Calculated properties

Crystal, Symmetry, Functional, E_form [eV per atom], experimental value
C8H20N2O10, P21/c, r²SCAN+rVV10, -0.69, -
lanthanum yttrium vanadium oxide La3YV4O16, C222, DFT-r2SCAN, -3.28, -
lanthanum osmium oxide La3OsO8, P-1, DFT-r2SCAN, -2.82, -
rubidium manganese tin bromide RbMnSnBr5, C2/c, r²SCAN+U+rVV10, -1.24, -
lanthanum rhodium palladium germanide LaRhPdGe2, P4/nmm, DFT-r2SCAN, -0.93, -
TiZn2In, P4/mmm, DFT-r2SCAN, -0.23, -
Cu-Au-Zn compound Cu3Au8Zn2, Cmmm, DFT-r2SCAN, -0.05, -
Sc-Zr-Pt-Zn compound ScZrPt2Zn2, P-3m1, DFT-r2SCAN, -0.87, -
NiIrVS4, Imma, DFT-r2SCAN, -0.74, -
TlCdSeCl, P3m1, r²SCAN+rVV10, -0.90, -
SrMgSbI, R-3m, r²SCAN+rVV10, -1.30, -
Sc-Ti-Co compound ScTi2Co2, I4/mmm, DFT-r2SCAN, -0.17, -
RaCoIO6, P312, DFT-r2SCAN, -1.35, -
Sc-Ir compound Sc5Ir3, C2/m, DFT-r2SCAN, -0.89, -
Y-Au-In-Ga compound YAu2InGa, P4/nmm, DFT-r2SCAN, -0.64, -
yttrium indium sulfide Y3In5S12, P21/m, DFT-r2SCAN, -1.37, -
Sc-Zr-Rh compound ScZrRh2, P4/mmm, DFT-r2SCAN, -0.94, -
stannic sulfide, I-42d, r²SCAN+rVV10, -0.41, SnS2 (P-3m1): formation enthalpy -153.55 kJ/mol (298 K)
VWMo2, P4/mmm, DFT-r2SCAN, -0.10, -
Tl2ErYSe4, P2/m, r²SCAN+rVV10, -1.60, -
C2H6N4S, C2/c, r²SCAN+rVV10, -0.22, -
PbInVCl6, P312, r²SCAN+U+rVV10, -1.28, -
Pd-Pt-In compound PdPt3In4, R3, DFT-r2SCAN, -0.55, -
V-Co-Ni compound VCo4Ni15, P4/mmm, DFT-r2SCAN, -0.02, -
barium indium gallium selenide Ba2InGaSe5, Cmc21, r²SCAN+rVV10, -1.50, -
Fe10O11F9, P1, r²SCAN+U, -2.01, -
silver rhodium oxide AgRhO3, R-3, DFT-r2SCAN, -0.56, -
bismuth magnesium sulfide Bi2MgS4, Fd-3m, r²SCAN+rVV10, -0.75, -
holmium antimonide Ho4Sb3, I-43d, r²SCAN+rVV10, -1.17, -
Cs2PaI5Cl, I4mm, r²SCAN+rVV10, -1.66, -
Y-Sc-Pd-Cu compound YScPdCu, Amm2, DFT-r2SCAN, -0.55, -
Li-Pd-In compound LiPdIn2, Fm-3m, DFT-r2SCAN, -0.52, -